compound, symmetry, method, result
Cs2CuTe4TlV, #33, DFT-r2SCAN, "phonon mean-free-path at a normalised accumulated thermal conductivity of 0.5 at 300 K (Peierls–Boltzmann equation, r²SCAN) 13.6 nm; r2SCAN BTE 4ph share of heat-carrying phonon scattering at T = 300 K 10.9 %"
pyrite-type NiS2, -, DFT-r2SCAN, "phonon mean-free-path at a normalised accumulated thermal conductivity of 0.5 at 300 K (Peierls–Boltzmann equation, r²SCAN) 41.7 nm; r2SCAN BTE 4ph share of heat-carrying phonon scattering at T = 300 K 7.1 %"
AgScTe4V2, #10, DFT-r2SCAN, "phonon mean-free-path at a normalised accumulated thermal conductivity of 0.5 at 300 K (Peierls–Boltzmann equation, r²SCAN) 3.7 nm; r2SCAN BTE 4ph share of heat-carrying phonon scattering at T = 300 K 24.0 %"
LiZnGaGeP2S2, P-4, DFT-r2SCAN, "phonon mean-free-path at a normalised accumulated thermal conductivity of 0.5 at 300 K (Peierls–Boltzmann equation, r²SCAN) 170.6 nm; lattice contribution to the thermal conductivity at 300 K (directional average, single isotope per element, r2SCAN + BTE) 17.03 W/m-K; r2SCAN BTE 4ph share of heat-carrying phonon scattering at T = 300 K 9.1 %"